First-principles data

r²SCAN with HSE06's shift predicts that amorphous Ge11Ga9Te56Se24 (remark: a learned potential made the glass; this method failed a lab check: Tauc gap, between like materials) has a computed Tauc gap energy ET of 0.809 eV.
r²SCAN with HSE06's shift gives a-SiCaOxNy (Si:Ca = 91:9, O:N = 71:29) (remark: a learned potential made the glass) a computed Tauc gap energy ET of 5.36 eV and a refractive index (633 nm) of 1.637.
r²SCAN with HSE06's shift predicts that a-As23Ge39Se38 (remark: a learned potential made the glass; this method failed a lab check: Tauc gap, between like materials) has a computed Tauc gap energy ET of 0.881 eV.
r²SCAN with HSE06's shift gives a-As34S66 (remark: a learned potential made the glass; this method failed a lab check: Tauc gap, between like materials) a computed Tauc gap energy ET of 2.10 eV.